Sc5IrNi4 (P4/mmm), (110) surface, 4.4 Å film by DFT (r2SCAN) -> workfunction 3.3 eV
Sc2SbS(001) surface (No. 62), 19.6 Å thick film by DFT-PBEsol -> workfunction 2.4 eV
Hf3TiP4, (11-20) film, ~7 Å thick, outermost P replaced by Sb by HSEsol -> workfunction 4.3 eV
InGa5TeSe5, neutral Ga vacancy defect (Vac_Ga) (site 4 of 5) in a sheet, simulation box of 36 atoms by SOGGA (remark: doubtful) -> workfunction 5.3 eV
SrTl3, (111) film, about 8 Å thick, with Ca for the outermost Sr by HSEsol -> workfunction 3.6 eV
Fe3Ga2(10-11) surface (No. 166), 13.5 Å thick film by BLYP -> workfunction 3.8 eV
VMn2Zn (P4/mmm), (110) surface, 8.2 Å film by DFT (LDA) (remark: doubtful) -> workfunction 4.8 eV
Zr2Sn(100) surface (No. 62), 11.8 Å thick film by WC -> workfunction 3.7 eV
NbPt4Pd2, (110) film, slab thickness of about 11 Å, indexed in the ordered cell, Pd atoms nearest the surface replaced with Zn by DFT (LDA) -> workfunction 5.1 eV
Sr6Pt2Au (P-31m), (11-20) surface, 11.1 Å film by DFT (r2SCAN) -> workfunction 2.6 eV
NbMo6(0001) surface (No. 166), 19.1 Å thick film by DFT-PBEsol -> workfunction 4.1 eV
Sr5MgIn4(110) surface (No. 123), 8.6 Å thick film by SCAN+rVV10 -> workfunction 3.3 eV
BaSrPt2Ga2(11-20) surface (No. 164), 6.5 Å thick film by r2SCAN+SOC -> workfunction 3.0 eV
Au3Cu(11-20) surface (No. 166), 5.7 Å thick film by hybrid DFT (HSE06) -> workfunction 4.7 eV
Y3Pt2Ni (P4/mmm), (101) surface, 13.0 Å film by HISS -> workfunction 3.6 eV
Fe5Co3Pd2(101) surface (No. 123), 10.8 Å thick film by hybrid DFT (HSE06) -> workfunction 4.1 eV
LaPtI, S substituting for I in a sheet, 1 in 8 by DFT-PBEsol (remark: doubtful) -> workfunction 4.7 eV
MgAgCu2 (I4/mmm), (100) surface, 5.8 Å film by DFT-PBEsol (remark: doubtful: the k-mesh, or the interpolation on it, may be too coarse) -> workfunction 4.2 eV
rock-salt InAs(110) surface (No. 225), 16.0 Å thick film by r2SCAN+SOC -> workfunction 4.7 eV [lab value: InAs (F-43m): work function = 4.9 eV (single crystal, (110) face, n-type)]
SrPt2GaAl (I-4m2), (100) surface, 10.5 Å film by hybrid DFT (HSE06) -> workfunction 3.6 eV
VW8(100) surface (No. 139), 14.1 Å thick film by hybrid DFT (HSE06) -> workfunction 4.1 eV
MoIr8, (100) film, ~8 Å thick ({110} of the parent cubic lattice), outermost Ir replaced by Co by DFT-PBEsol -> workfunction 4.7 eV
Sb4Te3(11-20) surface (No. 166), 10.8 Å thick film by r2SCAN+D4 -> workfunction 4.7 eV
Mg3Ir2PdIn3, (10-10) film, slab thickness of about 13 Å, indexed in the ordered cell, In atoms nearest the surface replaced with Al by hybrid DFT (HSE06) -> workfunction 4.0 eV
Hf3Ti2S4Se6, neutral Ti vacancy defect (Vac_Ti) (next to 4 S and 2 Se) in a sheet, simulation box of 30 atoms by DFT-PBEsol (remark: doubtful: the cell, or its vacuum, may be too small for this result) -> workfunction 6.0 eV
LiInF3, (001) film, slab thickness of about 13 Å, indexed in the ordered cell, In atoms nearest the surface replaced with Tl by HISS+SOC (remark: doubtful: this k-mesh is coarse for a metal) -> workfunction 6.5 eV
Fr2NbBr6 (Fm-3m), (110) surface, 3.8 Å film by DFT (r2SCAN) -> workfunction 4.1 eV
CaZn2AlSi(010) surface (No. 44), 12.3 Å thick film by DFT (LDA) -> workfunction 3.9 eV
MoNi5(100) surface (No. 65), 5.3 Å thick film by vdW-DF-C09 -> workfunction 4.4 eV
ScFe6Ge4(0001) surface (No. 166), 13.1 Å thick film by r2SCAN+rVV10 (remark: not the ground state) -> workfunction 5.2 eV
Pt3Ag2, (0001) film, ~12 Å thick, outermost Pt replaced by Ru by DFT-PBEsol -> workfunction 5.6 eV
BaPtZn3(100) surface (No. 107), 6.6 Å thick film by HSEsol+SOC -> workfunction 3.3 eV